First-principles data

Within r²SCAN+SOC, TiV2Ga3 in Cmmm (-1.2% uniaxial strain along [010]) is found to have a volume of 14.2 Å3/atom. YCo2NiB in P4/mmm was studied in r2SCAN, where its calculated energy gap equals 0.00 eV. Within BEEF-vdW, CsRbK2Cl4 in P2/m (remark: without LO-TO splitting) is found to have a top zone-centre optical mode of 148 cm⁻¹. Zn3Se2Te in Pmm2 was studied in HSE06, where its calculated lowest direct bandgap equals 2.008 eV.